First-principles data

compound & symmetry & method & result \\
\hline
Al2 Br6 S6 Ti3 & P$\bar{3}$1m & r2SCAN+rVV10 & density 3.77 g/cc; decomposition energy (negative if stable) 24 meV per atom; E$_{coh}$ 4.28 eV/atom \\
Ag3 P1 S4 & I$\bar{4}$3m & r2SCANh & formation energy per atom -0.20 eV/atom \\
Eu3V2O7 & I4/mmm & r2SCAN meta-GGA & average volume per atom 12.2 Å³/atom \\
GdThSbO2 & Cmce & r2SCAN meta-GGA & formation energy per atom -3.02 eV/atom \\